First-principles data

We ran GGA-PBE on Fe2PtNi9 (P4/mmm) and found that its a-axis length is 3.588 Å, its c-axis length is 10.70 Å, its density ρ is 10.07 g/cm^3 and its nearest-neighbor distance averaged over all atoms is 2.493 Å.
We ran GGA-PBE on Pb2NCl (R-3m) (P = 2 GPa) and found that its a-axis length is 3.753 Å, its c-axis length is 22.02 Å, its density ρ is 8.607 g/cm^3, its nearest-neighbor distance averaged over all atoms is 2.717 Å, its distance from lead to the closest atom in its first coordination shell is 2.574 Å and its first-shell Pb bond distance (max.) is 2.574 Å.
When trigonal Te (P3221) (P = 1 GPa) is calculated with PBE+D3(BJ), the a-axis length is 4.253 Å, the c-axis length is 5.974 Å, the density ρ is 6.794 g/cm^3, the nearest-neighbor distance averaged over all atoms is 2.920 Å, the distance from tellurium to the closest atom in its first coordination shell is 2.920 Å and the first-shell Te bond distance (max.) is 2.920 Å. In experiments on Te (hexagonal-rhombohedral, P3121) at ambient pressure, the density is 6.24 g/cm³ (293 K). In experiments on Te (α (γSe type), P3121) at ambient pressure, a = 4.457, c = 5.926 Å (298 K).
When ordered W0.5Mo0.5 (Cmme) (biaxially strained by -2% in the (010) plane) is calculated with GGA-PBE, the a-axis length is 3.105 Å, the b is 4.570 Å, the c-axis length is 8.800 Å, the density ρ is 14.88 g/cm^3, the nearest-neighbor distance averaged over all atoms is 2.686 Å and the distance from molybdenum to the closest atom in its first coordination shell is 2.679 Å.